DFT results

compound, space group, system, method, remark, isotropic ²⁹Si hyperfine coupling a [MHz], axial ²⁹Si hyperfine coupling b (A∥ = a + 2b) [MHz]
Si (silicon), -, "Y in an interstitial position, charge +2, spin 1/2, about C3v symmetry, nucleus: Si with 4 Si at 2.34 to 2.36 Å, 4.58 Å from the atom with the most spin, mean of 3 alike", HSE06, "rough, as it's sensitive to the k-mesh; the isotropic part lacks core polarization", -11.4, -0.32
4H-silicon carbide, "P6_3mc, hexagonal", "Cl atom occupying a C lattice site, 4H polytype, charge +2, spin 1/2, on the hexagonal site of C, about Cs symmetry, nucleus: Si with 4 C at 1.87 to 1.90 Å, 3.15 Å from the atom with the most spin, mean of 2 alike", DD-PBE0 on HSE06 geometries, the isotropic part lacks core polarization, -21.5, -1.42